Computed values

Q: What does PBEsol on rescaled r2SCAN geometries give for an excess fluorine atom in a-WN (averaged over supercells, no ZPE correction) (remark: not checked against measurements; a cell of the glass isn't fully settled; the settled glass's own saddles weren't calculated, which makes the barrier unsure; a most stable site has a host atom moved to another place, and a lower one may have been missed; for H in metallic glasses such barriers are mostly above the measured ones; a learned potential made the glass)?
A: The activation energy of diffusion is 2.74 eV.

Q: What does r²SCAN give for an excess chlorine atom in a-Ir45Ta55 (averaged over supercells, no ZPE correction) (remark: not checked against measurements; the glass itself settled at a site, which makes this unsure; a most stable site has a host atom moved to another place, and a lower one may have been missed; an unconverged hop may be higher; a site's energy may be too low, if the glass itself settled; for H in metallic glasses such barriers are mostly above the measured ones; a learned potential made the glass)?
A: The activation energy of diffusion is 2.73 eV.